DFT results

| compound | case | functional | average QTAIM atomic charge of Sn [e] | average QTAIM atomic charge of Hf [e] | average QTAIM atomic charge of O [e] |
|---|---|---|---|---|---|
| polar orthorhombic HfO₂ (space group 29) with a cation-site Sn fraction of 6.25% | epitaxially strained to the (111) plane of the polar phase at +2% biaxial strain, in its own lowest-energy orientation, single Hf₃₀Sn₂O₆₄ SQS | r2SCAN+rVV10 | 2.58 | 2.74 | -1.36 |